{"formula": "CrIr₃", "sg": "Pm3̄m", "case": "Ge dopant on a Cr site, 1 out of 8", "xc": "r²SCAN", "remark": "doubtful", "net spin moment of the cell [μB]": 9.074}
{"formula": "iodine (I)", "sg": "C2", "case": "substitutional Te (site 3 of 4), 1 out of 24", "xc": "LDA", "net spin moment of the cell [μB]": 1, "largest spin moment on one atom [μB]": 0.502}
{"formula": "Ba2BiTaO6", "sg": "R-3", "case": "Na substituting for Ba, 1 in 6", "xc": "GGA-PBEsol", "remark": "doubtful: the moment doesn't fit the electron count, so bands are partly filled on this k-mesh", "net spin moment of the cell [μB]": 0.568, "largest spin moment on one atom [μB]": 0.050}
{"formula": "In₅GaTeSe₅", "sg": "P3m1", "case": "Ge dopant on a Ga site, 1 out of 4", "xc": "r2SCAN+rVV10", "remark": "doubtful: the moment doesn't fit the electron count, so bands are partly filled on this k-mesh", "net spin moment of the cell [μB]": 0.556, "largest spin moment on one atom [μB]": 0.111}
{"formula": "ilmenite magnesium metatitanate", "case": "Ta dopant on a Mg site, 1 out of 14", "xc": "GGA-PBEsol", "net spin moment of the cell [μB]": 3, "largest spin moment on one atom [μB]": 0.200}
{"formula": "HfWO5", "sg": "Cc", "case": "Nb substituting for W, 1 in 4", "xc": "r²SCAN", "net spin moment of the cell [μB]": 1, "largest spin moment on one atom [μB]": 0.601}
{"formula": "montebrasite (LiHAlPO₅)", "case": "Pb dopant on an Al site (site 1 of 2), 1 out of 4", "xc": "r²SCAN", "net spin moment of the cell [μB]": 1, "largest spin moment on one atom [μB]": 0.232}
{"formula": "PtAgO2", "sg": "C2/m", "case": "Ir substituting for Pt, 1 in 6", "xc": "GGA-PBEsol", "remark": "doubtful", "net spin moment of the cell [μB]": 0.257, "largest spin moment on one atom [μB]": 0.091}
{"formula": "KCd₂F₅", "sg": "Immm", "case": "S dopant on a F site (3-fold site), 1 out of 20", "xc": "GGA-PBEsol", "net spin moment of the cell [μB]": 1, "largest spin moment on one atom [μB]": 0.507}
{"formula": "CdZn₅Se₃Te₃", "sg": "Cm", "case": "Sb dopant on a Se site (site 2 of 3), 1 out of 9", "xc": "r2SCAN+D3(BJ)", "net spin moment of the cell [μB]": 0.970, "largest spin moment on one atom [μB]": 0.208}
{"formula": "NbNi₂", "sg": "Fd3̄m", "case": "Hf dopant on a Nb site, 1 out of 8", "xc": "GGA-PBEsol", "remark": "doubtful", "net spin moment of the cell [μB]": 3.388}
{"formula": "SrNi₂ZnF₈", "sg": "Cmmm", "case": "H dopant on a F site (next to 2 Ni and 1 Zn), 1 out of 32", "xc": "r2SCAN+rVV10", "net spin moment of the cell [μB]": 16, "largest spin moment on one atom [μB]": 1.758}